r2SCAN run on BaCaAuP (space group F-43m) finished: calculated bandgap energy = 0.78 eV